HSE06 hybrid DFT run on CaCo2Si2N [I4/mmm, No. 139], P substitutional on N, 1 of 5 replaced finished: density of states within about 0.4 eV of the Fermi level = 0.289 states/eV per atom